Simulation summary

Q: What does binary-encounter-Bethe (BEB) theory on G0W0 levels//ωB97X-D3(BJ) give for gaseous Si(SiMe3)Cl3 (name: trichloro(trimethylsilyl)silane) (remark: not checked against measurements)?
A: The total electron-impact ionization cross section at 12 eV is 0.482 Å², the total electron-impact ionization cross section at 15 eV is 3.32 Å², the total electron-impact ionization cross section at 20 eV is 9.86 Å², the total electron-impact ionization cross section at 30 eV is 18.6 Å², the total electron-impact ionization cross section at 50 eV is 25.1 Å² and the total electron-impact ionization cross section at 70 eV is 26.0 Å².

Task: estimate the PBE0-D3(BJ)//ωB97X-D3(BJ) result for the gas-phase protolysis B(CH3)3 + PH3 → CH3B(CH3)PH2 + CH4 (remark: the same calculation in ωB97M-V missed its lab check on activation energies).
Answer: activation enthalpy at 298 K (from separated reactants, singlet path) 90.6 kJ/mol

Task: estimate the r2SCAN with semicore states result for an O atom (bonded to 4 In at 2.12 to 2.26 Å) in amorphous In-Zn oxide (In:Zn = 2:1) (defect-free, quenched sample 7) (remark: such values missed their lab check; a learned potential made the glass).
Answer: quadrupole coupling C_Q of ¹⁷O -0.73 MHz

Q: What does PBEsol on HSE06 geometries give for a Ni interstitial in alpha-Al2O3 (charge +1, spin 1/2, about Ci symmetry, nucleus: Al with 6 O at 1.84 to 2.01 Å and 1 Ni at 2.18 Å, 2.18 Å from the atom with the most spin, mean of 2 alike) (remark: the isotropic part lacks core polarization)?
A: The isotropic ²⁷Al hyperfine coupling a is -15.2 MHz and the axial ²⁷Al hyperfine coupling b (A∥ = a + 2b) is 0.92 MHz.

Q: What does DFT-r2SCAN give for interstitial Au diffusion in O1 Zn1 (path: the lowest for long-range travel, charge +1) (remark: not checked against measurements)?
A: The migration barrier is 1.04 eV.

Q: What does DFT-r2SCAN give for a H–Y defect pair (H_{i}–Y_{Al}) in Al1 N1 (charge +1, Cs symmetry, local vibrational mode: the 4th highest of 4, mostly of atoms other than the defect's H, in a phonon gap)?
A: The share of the mode's kinetic energy (on an N 1.02 Å from the defect's H) is 0.47, the share of the mode's kinetic energy (on a nearby Y) is 0.03, the share of the mode's kinetic energy (on the defect's H) is 0.03 and the share of the mode's kinetic energy (on a nearby N) is 0.03.

Q: What does rev-vdW-DF2 give for the reaction Ir(C2H4)2(acac)* + O* → Ir(C2H4)2* + CH3C(O)2CHC(CH3)O* on Ir(211) precovered with 7.7 O per nm² (1.82 nm² cell, acac: acetylacetonate) (remark: this method missed its lab check on clean surfaces' barriers; the barrier may be too high, as the path starts above the reactants' lowest state; the path may rise further; only an estimate, as no saddle converged)?
A: The activation barrier from the separately adsorbed reactants is 2.58 eV.

Task: estimate the RPBE on rescaled r2SCAN geometries result for a free-standing 0.57 nm diameter [100] nanowire of W2N [I41/amd] (9 atoms per repeat, as W6N3, 300 K, current along the wire) (remark: not checked against measurements; partly reconstructed from the ideal cut; very sensitive to the Fermi level).
Answer: ballistic conductance 0.470 G₀, ballistic conductance per cross-sectional area 0.142 ×10¹⁵ S/m², ratio to the bulk's ballistic conductance per area 0.160, ratio to the bulk's conductivity (at the same constant relaxation time) 0.0712 and share of the ballistic conductance in the majority spin channel 67 %

Task: estimate the r2SCAN+rVV10//rev-vdW-DF2 result for the reaction MoF5* + H* → MoF4* + HF* on Mo/N-terminated β-Mo2N(001) (remark: the same calculation in rev-vdW-DF2 missed its lab check; may include the slab's own magnetism; the path's real top is probably higher; only an estimate, as no saddle converged).
Answer: activation barrier from the separately adsorbed reactants 1.88 eV

Q: What does r2SCAN+rVV10//rev-vdW-DF2 give for the reaction of surface-bound Si3H8 with one bromine adatom to yield SiH3SiH2SiH2 and HBr, both adsorbed, on the Si-terminated (210) face of HfSi (b axis shortest, a axis longest) (remark: not checked against measurements; an adsorbate has partly split)?
A: The reaction energy (each species adsorbed separately) is 1.24 eV.

Task: estimate the ωB97M-V/SMD//B3LYP-D4 with 12 explicit outer waters result for [TaO(C6H5O7)(OH)2]²⁻(aq) (octahedral, singlet, ligand bound by 1 alcohol O and 2 carboxyl O, protonated at carboxyl O; ligand, in any protonation state: citrate).
Answer: total intrinsic atomic orbital charge on the outer waters -0.49 e

Task: estimate the DFT-r2SCAN result for a suspended (10-10)-oriented film, 0.44 nm in thickness, of trigonal Al3 Pt2 [No. 164] (4 atomic planes, both outermost planes Al, [1-210] transport at 300 K, from projections onto atom-centered spheres) (remark: very sensitive to the Fermi level).
Answer: share of the ballistic conductance (layer 1 from the top, Al) 16.2 % and share of the ballistic conductance (layer 2 from the top, Al/Pt) 33.8 %

Task: estimate the PBEsol with a finer k-mesh on r2SCAN+rVV10 geometries result for a polar Pca2_1 Hf0.5Zr0.5O2(001) slab between the (110) faces of two tungsten electrodes shorted together (8 cation planes thick, ordered alloy, bcc W strained to fit the film, abrupt single-domain model, polarization counted from cubic fluorite, with Ru in place of the metal of the electrode's first plane at its top interface, at the top electrode) (remark: the same calculation in r2SCAN+rVV10 missed its lab check; an electrode reconstructed; includes any change in the interface's bonding).
Answer: change in the electron barrier on polarization switching (pointing away from the electrode minus toward it) -0.50 eV

Q: What does DFT-HSE06 give for an As dangling bond (backed by two Ga and one As) with added OH near the interface of Al2O3 on As-terminated GaAs(001) (in the GaAs layer, 1.2 Å from its lower arsenic-terminated (001) boundary with Al2O3 (interface 2)) (remark: one site in one model; one charge is only metastable; a lower structure may be missing; the passivant also bonds to other atoms; a nearby site is lower; a lower state of another sort isn't counted; this method missed its lab check)?
A: The transition level above valence band of GaAs (0/-1) is 1.27 eV.

Task: estimate the harmonic transition-state theory on rev-vdW-DF2 result for the reaction AlH2(acac)* → AlH(acac)* + H* on Al/Cu-terminated θ-CuAl2(101) (acac: acetylacetonate) (remark: this method missed its lab check on barriers; the surface itself rearranges).
Answer: log10 of the forward rate constant in s⁻¹ (200 °C) 11.4, log10 of the forward rate constant in s⁻¹ (300 °C) 11.6, log10 of the forward rate constant in s⁻¹ (400 °C) 11.8, log10 of the backward rate constant in s⁻¹ (300 °C, per site at unit coverages) 9.0 and log10 of the reaction probability per collision from the gas (300 °C) 0.0

Task: estimate the HSE06 on r2SCAN geometries result for an In atom (neighbours O at 2.09, 2.16, 2.21, 2.24 and 2.25 Å; H at 1.97 Å; nearest metal In at 3.19 Å; 1.97 Å from the defect) at an O vacancy with one H 3.7 Å away (charge 0; as H on metal; the missing O was bonded to 2 In and 1 Ga; the metals nearest to the vacant site are In at 2.0 Å, Zn at 2.2 Å, Zn at 2.6 Å, Zn at 2.7 Å and Ga at 2.9 Å) in amorphous InGaZnO4 (cooled at 270 K/ps) (remark: not checked against measurements; a learned potential made the glass; it may ionize in a larger cell; this method's Ga and In couplings were 30 to 70% too small in two measured radicals; the isotropic part lacks core polarization).
Answer: isotropic ¹¹⁵In hyperfine coupling 30.6 MHz, principal ¹¹⁵In hyperfine value (smallest in size) 25.0 MHz, principal ¹¹⁵In hyperfine value (middle in size) 25.9 MHz and principal ¹¹⁵In hyperfine value (largest in size) 41.0 MHz

Task: estimate the HISS result for a Ga vacancy near the interface between Al2SiO5 and GaN(0001) (depth 6.1 Å in GaN, interface 1 = Ga-polar (0001) GaN meeting Al2SiO5, 4 N nearest neighbours) (remark: one site in one model; a broken-symmetry spin state; the same calculation in HSE06 missed its lab check).
Answer: effective correlation energy U (charge 0) 0.20 eV

Q: What does TASK give for an In vacancy near the interface of HfO2 on In-terminated InAs(001) (cation-terminated InAs(001)/HfO2, lower face, interface 2, 0.2 Å inside the InAs, 2 As + 3 O site coordination) (remark: one site in one model; includes a wider rearrangement of the stack; the defect moves or rebonds away from this site; not converged with the cell's size; the same calculation in HSE06 missed its lab check)?
A: The transition level above valence band of InAs (+1/-1) is 0.37 eV.

Task: estimate the RPBE//r2SCAN+rVV10 result for the etch step CH2F2(g) → CH2F (on 1 Cu) + F (on 1 Cu), with the surface's Cu-Cu and Cu-Cu formed (CH2F2 breaking its C-F bond) on clean (111) facet of Cu2O (1.24 nm² slab model) (remark: not checked against measurements; a higher saddle may lie on the way; the saddle covers only a later part of the step; the saddle covers only part of the step; the surface is metastable, as it has a lower form).
Answer: reverse barrier 0.69 eV

Q: What does HSE06-D3(BJ)//r2SCAN+rVV10 give for the reaction OH* + MeOH → OMe* + H2O (surface group's replacement) on hydroxylated β-Ga2O3 substrate, (010) face, OH site density 5.8 nm^-2 (terminal) and 5.8 nm^-2 (bridging) (lateral cell area of 1.37 nm²) (remark: not checked against measurements)?
A: The adsorption energy before reaction (negative if bound) is -0.88 eV, the reaction energy (from the separated reactants to the separated products) is -0.01 eV, the reaction energy (from the separated reactants to the adsorbed products, before desorption) is -0.62 eV and the desorption energy of the gaseous product is 0.61 eV.

Task: estimate the DD-r2SCAN result for Sb at the La position in hexagonal La2O3 [No. 164] (spin state with total moment 1 μB for defect charge -1 and 0 μB for defect charge -2, metastable form of the defect at charge -1) (remark: one charge is never the lowest (negative U); such barriers missed their lab check, and real ones can be far lower).
Answer: Marcus capture barrier (electron capture at charge -1) 0.35 eV

Q: What does HSE06 on r2SCAN geometries give for a Ga atom (bonded to 4 O; 3.40 Å from the defect) at an O vacancy (charge 0; the missing O was bonded to 1 Ga and 2 Zn; nearest metals Ga at 1.4 Å, Zn at 1.5 Å, Zn at 1.8 Å, Ga at 3.3 Å and Ga at 3.4 Å) in Ga-Zn-O in the amorphous phase (Ga:Zn at. ratio 1:1) (remark: such values missed their lab check; a learned potential made the glass)?
A: The quadrupole coupling C_Q of ⁷¹Ga is 14.0 MHz.

Task: estimate the DFT-PBEsol result for H diffusion along the (21-31) twin boundary in hcp Ru (remark: the same calculation in r2SCAN missed its lab check).
Answer: segregation energy from its most stable site in bulk Ru (negative if bound) -0.42 eV

Q: What does r2SCAN+rVV10 give for the polar Pca2₁ phase of Hf0.5Zr0.5O2 with 3.12 cat.% Sr and compensating vacancies on 1.56% of O sites (film orientation (001), biaxial strain 0%, one Zr16Hf15SrO63 SQS, switching path: uniform, polar ↔ spacer layer swap) (remark: not checked against measurements)?
A: The switching barrier is 59.3 meV per formula unit, the energy of the reversed state relative to the start, with the dopants left in place is 20.5 meV per formula unit and the spontaneous polarization (half the charge switched along c) is 49.2 μC/cm².

Task: estimate the DFT-r2SCAN result for an O atom (bonded to 4 Zn; 3.94 Å from the defect) at an O vacancy holding one H (charge +1; as H on metal; the missing O was bonded to 1 Ga and 3 Zn; nearest metals Ga at 1.8 Å, Zn at 2.3 Å, Zn at 2.4 Å, Zn at 2.5 Å and Zn at 3.6 Å) in Ga-Zn-O in the amorphous phase (Ga:Zn at. ratio 1:2) (remark: not checked against measurements; a learned potential made the glass; without the cell's charged background, about 0.2 eV higher per unit of positive charge; with the core hole its sign may differ).
Answer: initial-state O 1s binding-energy shift (relative to its element's mean in the defect-free film) -0.45 eV and initial-state O 1s binding-energy shift (relative to the same atom without the defect) -0.30 eV

Task: estimate the HSE06//r2SCAN+rVV10 result for α-quartz SiO2(0001) with 9.7 F per nm², after adsorbing 1.4 HF per nm² (1.44 nm² cell) (remark: a rebuilt layer, which a real surface needn't reach).
Answer: shift of the vacuum level from the unmodified surface (against the potential deep in the slab) -0.19 eV

Task: estimate the DFT-HSE06 result for a N–N defect pair (N_{O}–N_{O}) in orthorhombic Hf1 O2 [No. 29] (charge +1, spin 1/2, on the O site with 3 Hf at a mean 2.10 Å and the O site with 3 Hf at a mean 2.10 Å, about C1 symmetry, nucleus: Hf with 5 O at 2.03 to 2.19 Å and 2 N at 2.05 to 2.19 Å, 2.05 Å from the atom with the most spin) (remark: the electron may be partly the host's own).
Answer: net spin on the atom (in its Voronoi cell) -0.003 electrons and net d spin on the atom (in its PAW sphere) -0.006 electrons

Task: estimate the DFT-HSE06 result for a Ti–F defect pair (Ti_{Hf}–F_{O}) in zircon-type HfSiO4 (charge 0, spin 1/2, about Cs symmetry, nucleus: O with 1 Si at 1.63 Å, 1 Ti at 2.11 Å and 1 Hf at 2.25 Å, 2.11 Å from the atom with the most spin, mean of 2 alike) (remark: the sign means little, as η is near 1).
Answer: quadrupole coupling eQVzz/h of ¹⁷O -3.14 MHz and field-gradient asymmetry η 0.91

Task: estimate the r2SCAN-D4/SMD//B3LYP-D4 result for water attack on cluster-modeled GeO2 (Ge(OH)3-OGe(OH)3) with Ge-O bond rupture in aqueous solution (pure water, 6 explicit water molecules added, via the associative pathway) (remark: this method missed its lab check).
Answer: Gibbs energy of the product complex relative to the separated reactants (25 °C) -2.1 kJ/mol

Q: What does r2SCAN+rVV10 give for Rh at the Cd position in greenockite (CdS)?
A: The distance from the Rh atom to its nearest neighbour, S (charge +1) is 2.31 Å, the displacement of the Rh atom from the lattice site (charge +1) is 0.03 Å, the distance from the Rh atom to its nearest neighbour, S (charge 0) is 2.39 Å and the displacement of the Rh atom from the lattice site (charge 0) is 0.02 Å.

Q: What does DD-PBE0 on HSE06 geometries give for Rh at the Ga position in Ga1 N1 (charge +1, spin 1/2, about C1 symmetry, nucleus: Ga with 4 N at 1.93 to 1.97 Å, 3.19 Å from the atom with the most spin)?
A: The quadrupole coupling eQVzz/h of ⁶⁹Ga is 11.4 MHz and the net spin on the atom (in its Voronoi cell) is 0.000 electrons.

Q: What does DFT-r2SCAN give for SiC [P63mc] (wurtzite structure, in tension along [2-1-10], other stresses relaxed)?
A: The volume change (at 15% tensile strain) is 10.4 %, the volume change (at 17.5% tensile strain) is 12.0 %, the volume change (at 20% tensile strain) is 13.5 %, the volume change (at 22.5% tensile strain) is 14.9 %, the volume change (at 25% tensile strain) is 16.2 % and the volume change (at 27.5% tensile strain) is 17.2 %.